- low-density a-InGaZnO4 model with ρ = 5.53 g·cm⁻³, O atom (neighbours Ga at 1.89 Å (which has 4 O), Ga at 1.91 Å (3 O), In at 2.12 Å (5 O); 3.04 Å from the defect) at an O vacancy (charge +1; the missing O was bonded to 1 Ga and 2 Zn; nearest metals Ga at 1.6 Å, Zn at 1.9 Å, Ga at 3.0 Å, Zn at 3.2 Å and Ga at 3.7 Å): DFT-r2SCAN (remark: a learned potential made the glass; this form is never the stable one in HSE06) s-orbital spin population in the atom's PAW sphere 0.005 electrons, p contribution to the atom's net spin in its projector augmented-wave (PAW) sphere 0.048 electrons